First-principles data

Task: estimate the r2SCAN+rVV10 result for AlSeCl in Pca2₁.
Answer: magnetic moment per atom 0.00 μB per atom